DFT results

Crystal  Space group  System  Theory  Remark  Result
Hf3GeN  Cmcm, no. 63  -0.8% biaxial strain in the (100) plane  r²SCAN  -  density of states within about 0.2 eV of the Fermi level 0.379 states/eV per atom; energy relative to the unstrained cell 2.144 meV/atom; mean in-plane stress, positive in tension -2.541 GPa
LaIBr  P21/m  -  r2SCAN+D3(BJ)  -  density of states within about 0.2 eV of the Fermi level 0.665 states/eV per atom
LaZn4Ga2  Cmmm, no. 65  at 20 GPa  PBEsol+D3(BJ)  -  density of states within about 0.2 eV of the Fermi level 0.260 states/eV per atom
Zr4P3O  Cmmm, no. 65  -  r²SCAN  -  density of states within about 0.2 eV of the Fermi level 0.520 states/eV per atom
Ti6Si2BC  C2/m, no. 12  -  r2SCAN+rVV10  -  density of states within about 0.2 eV of the Fermi level 0.617 states/eV per atom
PbSnHgTe3  Imm2, no. 44  -  r²SCAN  -  density of states within about 0.2 eV of the Fermi level 0.344 states/eV per atom
TaPt6Sn  P4/mmm  -3% biaxial strain in the (001) plane  r²SCAN  -  density of states within about 0.2 eV of the Fermi level 0.552 states/eV per atom; energy relative to the unstrained cell 33.33 meV/atom; mean in-plane stress, positive in tension -11.75 GPa
Sr2CoPt3Si4  P-4m2, no. 115  -  r²SCAN  -  density of states within about 0.2 eV of the Fermi level 0.418 states/eV per atom; spin polarisation near the Fermi level 0.57 %; shear modulus (Hill average) 50.76 GPa; Young's modulus (Hill average) 132.8 GPa; elastic constant C11 181.6 GPa; elastic constant C12 68.01 GPa
MnFe2Pt2Co5  P4/mmm  -  GGA-PBEsol  -  density of states within about 0.2 eV of the Fermi level 1.035 states/eV per atom; spin polarisation near the Fermi level -19.20 %; largest spin moment on one atom 2.672 μB
Sc4RhCo2Hg  R-3m  +2.4% biaxial strain in the (0001) plane  HSE  -  density of states within about 0.2 eV of the Fermi level 0.368 states/eV per atom; spin polarisation near the Fermi level 5.04 %; largest spin moment on one atom 1.840 μB
AlSH  P-6m2, no. 187  -  TM  -  density of states within about 0.2 eV of the Fermi level 0.145 states/eV per atom
Sc4AgHg2In  R-3m  on the lattice of Sc4AgZn2In  r²SCAN  -  density of states within about 0.2 eV of the Fermi level 0.836 states/eV per atom
WPt5Pd2  Fmmm, no. 69  -  r2SCAN-L  -  density of states within about 0.2 eV of the Fermi level 0.846 states/eV per atom
BaPdSb2  Cmcm  -  WC  doubtful  density of states within about 0.2 eV of the Fermi level 0.316 states/eV per atom
Cu4Zn3  Immm, no. 71  at 7.5 GPa  r²SCAN  -  density of states within about 0.2 eV of the Fermi level 0.249 states/eV per atom
Sc2Pb3Ge  Pm, no. 6  -  GGA-PBEsol  doubtful: it relaxed to a cell whose proportions differ from the given one's by over 8%  density of states within about 0.2 eV of the Fermi level 0.548 states/eV per atom